Simulation summary

Al$_2$CoFe (Fm-3m, #225), at p = 15 GPa
functional: r²SCAN
bulk modulus K: 261 GPa

Sn2TiSe4S2 (C2/m)
functional: r2SCAN+D3(BJ)
remark: without LO-TO splitting
ω$_{max}$(Γ): 325 cm⁻¹

AlZn$_2$Sr$_2$ (Immm, #71)
functional: GGA-PBEsol
lowest optical phonon frequency at Γ (imaginary shown as negative): 80.10 cm⁻¹
electron-phonon mass enhancement parameter λ: 0.541
electron mean free path at room temperature: 4.416 nm

Al$_2$Ge$_2$O$_7$ (C2/m, #12)
functional: LDA
remark: doubtful: it includes the strain energy of another functional's geometry
formation energy from the elements: -2.53 eV atom⁻¹

Al$_4$Ga$_3$P$_7$ (R3m, #160)
functional: r²SCAN
mass density: 3.099 g/cc
⟨d$_{NN}$⟩: 2.366 angstrom
a: 3.867 angstrom
unit-cell parameter c: 66.28 angstrom
mean distance between the phosphorus site and the 4 closest atoms: 2.368 angstrom

MoRe$_3$Se$_2$Te$_6$ (P3m1, #156)
functional: r2SCAN+rVV10
mass density: 8.895 g/cc
⟨d$_{NN}$⟩: 2.656 angstrom
a: 3.549 angstrom
unit-cell parameter c: 27.01 angstrom
mean distance between the rhenium site and the 6 closest atoms: 2.635 angstrom

SrCO$_3$ (R3m, #160), -1% axial strain in the [1-100] direction
functional: BEEF-vdW
theoretical band gap: 4.55 eV

B1 SrO, [110] axis strained by +1%, remaining dimensions unchanged
functional: DD-PBE0
theoretical minimum direct band gap: 5.664 eV
experiment: unstrained SrO (NaCl structure, Fm-3m): smallest direct gap = 5.79 eV (2 K, at X)

SrPbCl4 (R-3m), 2 + 2 superlattice
functional: r²SCAN
formation energy from the elements: -2.10 eV atom⁻¹

Ge$_3$In$_2$S$_6$ (R3m, #160), fixed Ge$_3$Bi$_2$S$_6$ cell
functional: r2SCAN+rVV10
remark: without LO-TO splitting
ω$_{max}$(Γ): 309 cm⁻¹

TaCuAl2 (P4/mmm)
functional: LDA
density of states within about 0.2 eV of the Fermi energy: 0.254 states/eV per atom
mean Fermi velocity ⟨v$_F$⟩: 6.482 10⁵ m/s

GaTi$_2$Hf (Pmmm, #47)
functional: HSE
polycrystalline transverse sound velocity: 2.358 km s⁻¹
Debye temperature from elastic constants: 302.2 K